Calculated properties

Within PBEsol + Landauer transport, the Σ73 (981)[-111] symmetric tilt grain boundary in fcc Ir (remark: the same calculation in r2SCAN missed its lab check; a lower structure may exist) is found to have a resistance-area product of 0.379 fΩ m², a mean electron reflectivity of 43.5 % and a Landauer conductance divided by cross-sectional area of 1.147 ×10¹⁵ S/m².